DFT results

CaScSeS (R3m) | SevenNet-0 (machine-learned potential) | heat of formation -1.89 eV atom⁻¹
Au1 Ga1 P2 Se6 (P-31c) | rev-vdW-DF2 | heat of formation -0.11 eV atom⁻¹